When SrCa3Pb2 (Pn-3m) is calculated with HSE06, the calculated min. direct gap is 0.96 eV. When caesium lithium molybdate (Cc) is calculated with r2SCANh, the total magnetic moment per atom is 0.00 μB/atom. When rock-salt lanthanum monoantimonide is calculated with PBE, the calculated energy gap is 0.00 eV. In experiments on LaSb (Fm-3m), the band gap is 0 eV (NaCl type, a metal, no gap). When La2Rh17 (R-3m) is calculated with r2SCAN, the largest site-resolved magnetic moment is 0.74 Bohr magnetons, the saturation magnetization is 0.17 T, the absolute DOS spin polarization at EF is 23 % and the energetic preference for ferromagnetism over the lowest-lying alternative ordering is 36 meV per magnetic atom. We ran r2SCAN on K2Cr4O13 (C2) (gap: HSE06, wavelength: 589, thickness: 500) and found that its calculated Kane parameter Ep for the transition across the lowest direct bandgap is 0.01 eV. We ran r2SCAN+rVV10 on Na2NiOsO6 (P21/c) and found that its formation enthalpy is -1.41 eV per atom. When Rb2SiTe3 (C2/m) is calculated with HSE06, the calculated energy gap is 1.62 eV. We ran r2SCAN on ThRhSn (Pnma) and found that its crystallographic density Dx is 11.01 g/cm³, its formation energy with respect to competing phases is 95 meV per atom, its cohesive energy is 5.76 eV per atom and its electronic DOS g(EF) is 0.85 per eV per atom. We ran r2SCAN on stannite Cu2MnSnSe4 (I-42m) and found that its crystallographic density Dx is 5.40 g/cm³, its formation energy with respect to competing phases is 11 meV per atom and its cohesive energy is 3.54 eV per atom. As measured, Cu2MnSnSe4 (I-42m) has a density of 5.42 g/cm³ (tetragonal, experimental density). We ran PBE on LiMg2MnO4 (C2/c) and found that its formation enthalpy is -2.20 eV per atom. We ran r2SCAN on NaTcF5 (C2/c) and found that its formation enthalpy is -2.63 eV per atom. When Ni8B (Fm-3m) is calculated with r2SCAN, the formation enthalpy is 0.04 eV per atom.